First-principles data

crystal, space group, case, theory, result
low quartz (silicon dioxide), -, "pair made of a F atom occupying an O lattice site and a C atom occupying a Si lattice site, charge 0, C1 symmetry, atom: the defect's F, with 1 Si as neighbours", DFT (r2SCAN), largest wavenumber from the one-atom partial Hessian (rest of the lattice frozen) 728 cm⁻¹; middle principal Einstein frequency of the atom with the rest of the lattice held fixed 233 cm⁻¹; lowest vibrational wavenumber from the single-atom partial Hessian (all other atoms frozen) 228 cm⁻¹
monoclinic HfZrO4 (HZO), No. 7, "pair made of the H interstitial and a Sc atom occupying a Hf lattice site, polar orthorhombic phase, Hf and Zr in alternate (001) planes, charge 0, C1 symmetry, atom: the defect's H, with 1 O, 1 Sc and 1 Zr as neighbours", DFT (r2SCAN), largest wavenumber from the one-atom partial Hessian (rest of the lattice frozen) 3517 cm⁻¹; middle principal Einstein frequency of the atom with the rest of the lattice held fixed 861 cm⁻¹; lowest vibrational wavenumber from the single-atom partial Hessian (all other atoms frozen) 751 cm⁻¹
4H-silicon carbide, No. 186, "pair made of the H interstitial and a P atom occupying a Si lattice site, 4H polytype, charge 0, Cs symmetry, atom: the defect's H, with 1 P and 2 Si as neighbours", DFT (r2SCAN), largest wavenumber from the one-atom partial Hessian (rest of the lattice frozen) 1561 cm⁻¹; middle principal Einstein frequency of the atom with the rest of the lattice held fixed 1464 cm⁻¹; lowest vibrational wavenumber from the single-atom partial Hessian (all other atoms frozen) 1358 cm⁻¹
c-silicon, -, "pair made of the C interstitial and As on a lattice site, charge +1, C1 symmetry, atom: the defect's C, with 3 Si as neighbours", DFT (r2SCAN), largest wavenumber from the one-atom partial Hessian (rest of the lattice frozen) 888 cm⁻¹; middle principal Einstein frequency of the atom with the rest of the lattice held fixed 801 cm⁻¹; lowest vibrational wavenumber from the single-atom partial Hessian (all other atoms frozen) 215 cm⁻¹
β-silicon nitride, No. 176, "P atom occupying a N lattice site, charge 0, C1 but nearly Cs symmetry, atom: the defect's P, with 3 Si as neighbours", RPBE at r²SCAN's lattice, largest wavenumber from the one-atom partial Hessian (rest of the lattice frozen) 548 cm⁻¹
monoclinic InGaZnO4 (IGZO), No. 10, "Mg atom occupying a Zn lattice site, Ga and Zn ordered in rows, charge 0, Cs symmetry, atom: the defect's Mg, with 5 O as neighbours", RPBE at r²SCAN's lattice, largest wavenumber from the one-atom partial Hessian (rest of the lattice frozen) 417 cm⁻¹
sapphire (aluminum oxide), -, "pair made of a N atom occupying an O lattice site and a C atom occupying an Al lattice site, charge 0, C1 symmetry, atom: the defect's C, with 1 N and 2 O as neighbours", DFT (r2SCAN), largest wavenumber from the one-atom partial Hessian (rest of the lattice frozen) 1262 cm⁻¹; middle principal Einstein frequency of the atom with the rest of the lattice held fixed 1006 cm⁻¹; lowest vibrational wavenumber from the single-atom partial Hessian (all other atoms frozen) 732 cm⁻¹
B4 zinc(II) oxide, -, "N atom occupying an O lattice site, charge 0, Cs but nearly C3v symmetry, atom: the defect's N, with 4 Zn as neighbours", PBEsol at r²SCAN's lattice, largest wavenumber from the one-atom partial Hessian (rest of the lattice frozen) 540 cm⁻¹